First-principles data

According to PBEsol, Hg2Zn5Te7 (Cm) has a bulk elastic modulus of 47 GPa.

At the PET-OMat-S (machine-learned potential) level, PtPd3Te8 (P-3m1) shows a bulk elastic modulus of 54 GPa.